According to r²SCAN+rVV10, PrYTe2 (R-3m) has a cell volume per atom of 30.7 Å³ per atom.

At the r²SCAN level, Ga2AlV3O12 (P-1) shows a cell volume per atom of 9.6 Å³ per atom.